Computed values

[r²SCAN0] K3NbO4 (space group Imm2, #44): calculated energy band gap = 5.25 eV
[WC] NbW2Pd3 (space group P4/mmm, #123): calculated energy band gap = 0.00 eV
[HSE03] GeSi7 (space group I-42m, #121), +3% biaxial strain in the (001) plane, other dimensions held: calculated energy band gap = 0.76 eV
[OFR2] ScTi3N4 (space group Pm-3m, #221): calculated energy band gap = 0.00 eV
[HSE06] Cd4Mg3Se2Te5 (space group R3m, #160): calculated energy band gap = 1.48 eV
[HSE06] TiTa4 (space group R-3m, #166), -2.4% biaxial strain in the (0001) plane: calculated energy band gap = 0.00 eV
[HSEsol+SOC] HfTiOS (space group P63mc): calculated energy band gap = 0.00 eV
[HSE06] Sr2AsBr (space group C2/m, #12): calculated energy band gap = 2.08 eV
[r²SCAN] IrBiTe (space group P213): calculated energy band gap = 0.65 eV
[HSE06] BaAu2SiTe3Se (space group P1, #1), +0.8% uniaxial strain along [100]: calculated energy band gap = 1.43 eV
[PBEsol] BaLaNO (space group R3m), +0.5% biaxial strain in the (10-10) plane: calculated energy band gap = 0.87 eV
[GLLB-SC] Ba2Sr2Ti2Te3Se5 (space group P1, #1): calculated energy band gap = 2.71 eV
[PBEsol] Li2In (space group I4/mmm, #139), on the lattice of Mg2In: calculated energy band gap = 0.00 eV
[HSE06] TaW2MoN4 (space group Amm2, #38): calculated energy band gap = 0.00 eV
[TPSS] CaMg5Ge2O2 (space group Imm2, #44): calculated energy band gap = 0.00 eV
[HSE06] calcite CaCO3, at 7.5 GPa: calculated energy band gap = 7.22 eV
[GW (G0W0@r²SCAN)] Mg3ZnO2S2 (space group Pmm2, #25): calculated energy band gap = 3.41 eV
[PBEsol] Mg5SSeTe3 (space group R3m, #160), -1.6% uniaxial strain along [0001]: calculated energy band gap = 1.67 eV
[HSE06] Sr4PbS5 (space group I4/m, #87): calculated energy band gap = 3.03 eV
[HSE06] YHf2 (space group R-3m, #166): calculated energy band gap = 0.00 eV
[optB88-vdW] W (space group Pm-3n, #223), +0.5% uniaxial strain along [110]: calculated energy band gap = 0.00 eV; vs measured: unstrained W (β, Pm-3n): band gap 0 eV (a metal, no gap)
[B3LYP+SOC] Pb3Se2Te (space group P-3m1, #164): calculated energy band gap = 0.53 eV
[HSE06] PdAuCoSn2 (space group P3m1): calculated energy band gap = 0.00 eV
[HSE06] Zr6Cr3Ir2Au (space group Cmmm): calculated energy band gap = 0.00 eV